With r2SCAN+rVV10, we obtain for NaScCl₄ (Pbcn, #60) (at 300 kelvin) a single-grain lattice thermal conductivity κ_l (a axis, 100 nm grain) of 0.73 W/(m·K), a lattice contribution to the thermal conductivity along b within one grain of size 100 nm of 0.71 W/(m·K) and an intragranular κ_lat along the c axis (grain size 100 nm) of 1.1 W/(m·K).

With r2SCAN meta-GGA, we obtain for Gd₆MoO₁₂ (R-3, #148) (at 300 kelvin) a 50% thermal conductivity accumulation frequency of 45 cm^-1 and a 90% thermal conductivity accumulation frequency of 139 cm^-1.

With r2SCAN + spin-orbit coupling, we obtain for conduction electrons in ordered Ga₀.₇₅Al₀.₂₅N (Cm, #8) a thermoelectric power (TEP) at 300 K with doping of 1e+18 per cubic centimetre of -301 uV/K, a thermoelectric power (TEP) at 300 K with doping of 1e+19 per cubic centimetre of -126 uV/K and a thermoelectric power (TEP) at 300 K with doping of 1e+20 per cubic centimetre of -33 uV/K.

With r2SCAN meta-GGA, we obtain for RuBi₄I₂ (I4/m, #87) an isotropic average of the electronic dielectric tensor of 11.40, an isotropic average of the static dielectric tensor of 19.2, an average polar optical phonon (POP) energy of 13 meV and a mean phonon energy of 11 meV.

Calculations on Cu₂CdSiTe₂Se₂ (Fmm2, #42) with HSE06 + spin-orbit coupling yield a Seebeck coefficient S of the undoped material at 600 K of -466 uV/K and a Seebeck coefficient S of the undoped material at 900 K of -326 uV/K.

With r2SCAN+U, we obtain for Ba3Zr2VO9 (C2/m) (at 600 K) a median mean free path (MFP) of heat-conducting phonons of 4.2 nm, a median speed of heat-carrying phonons of 2.9 km s⁻¹ and a median lifetime of the phonons responsible for heat conduction of 2.1 ps.

With r2SCAN meta-GGA, we obtain for Sr₂P₆O₁₇ (P2₁, #4) (remark: without LO-TO splitting) a maximum zone-center phonon frequency (no LO-TO splitting) of 1340 cm^-1.

Calculations on Pd3As2S8 (P-3m1) (at 600 K) with r2SCAN+rVV10 yield a single-grain lattice thermal conductivity κ_l (a axis, 100 nm grain) of 0.90 W/(m·K), a lattice contribution to the thermal conductivity along b within one grain of size 100 nm of 0.90 W/(m·K) and an intragranular κ_lat along the c axis (grain size 100 nm) of 0.74 W/(m·K).

With r2SCAN+rVV10, we obtain for PbF₄ (I4/mmm, #139) an average on-site force constant of Pb of 455 N/m and an average on-site force constant of F of 119 N/m.

With r2SCAN meta-GGA, we obtain for Ba₄AgCuO₆ (Cmcm, #63) (at 300 kelvin) a lattice thermal conductivity of 3.4 W/(m·K), an isotopically pure κ_ph of 3.4 W/(m·K), a lattice thermal conductivity at a crystallite size of 100 nm of 2.3 W/(m·K), a phonon thermal diffusivity of 1.7 mm²/s, a constant-volume volumetric heat capacity ρc_v of 2.06 MJ/(m³ K) and a heat-capacity-weighted anharmonic phonon linewidth as a percentage of frequency of 2.6.

With r2SCAN meta-GGA, we obtain for LuY₁₅O₂₄ (C2, #5) (remark: signs depend on the cell's orientation) a piezoelectric strain constant d34 of -0.3 pC/N and a piezoelectric strain constant d36 of 0.0 pC/N.

Calculations on Er₃GaS₆ (Cmc2₁, #36) with r2SCAN meta-GGA yield a specific heat capacity at constant volume c_V (T = 298 K) of 0.298 J g⁻¹ K⁻¹.

With r2SCAN + spin-orbit coupling, we obtain for CuCo₄GaS₈ (F-43m, #216) (remark: The undoped crystal's own electrons and holes change the coefficient by 10 μV/K or more up to 10¹⁸ per cm³ at 600 K and up to 10²⁰ at 900 K, and the second set's often at heavier doping and lower temperature too. Those values, of which some even have their sign reversed, hang on the gap, and on giving electrons and holes the same relaxation time. r2SCAN usually makes a gap too narrow. HSE06 gives these bands a gap of 1.56 eV) a Seebeck coefficient S of the undoped material at 600 K of -538 uV/K and a Seebeck coefficient S of the undoped material at 900 K of -392 uV/K.

With r2SCAN meta-GGA, we obtain for Ba4ZrN4 (P-1) (at 300 K) a lattice thermal conductivity of 1.0 W/(m·K), an isotopically pure κ_ph of 1.0 W/(m·K), a lattice thermal conductivity at a crystallite size of 100 nm of 0.95 W/(m·K), a phonon thermal diffusivity of 0.64 mm²/s, a constant-volume volumetric heat capacity ρc_v of 1.63 MJ/(m³ K) and a heat-capacity-weighted anharmonic phonon linewidth as a percentage of frequency of 6.7.

Calculations on p-type transport in CuSbS₃ (R-3, #148) with HSE06 + spin-orbit coupling yield a thermoelectric power (TEP) at 300 K with doping of 1e+18 per cubic centimetre of 641 uV/K, a thermoelectric power (TEP) at 300 K with doping of 1e+19 per cubic centimetre of 443 uV/K, a thermoelectric power (TEP) at 300 K with doping of 1e+20 per cubic centimetre of 250 uV/K and a thermoelectric power (TEP) at 300 K with doping of 1e+21 per cubic centimetre of 76 uV/K.

With r2SCAN meta-GGA, we obtain for RuAsP (Pmn21) a ν of the strongest IR band of 282 cm^-1, an intensity of the strongest infrared line of 666 km/mol, a total IR intensity of 2260 km/mol and a highest LO frequency of the IR-active modes of 466 cm^-1.